Calculated properties

Cd1 Cs1 Lu1 S3 [Cmcm, #63] | optB88-vdW | calculated band gap 2.55 eV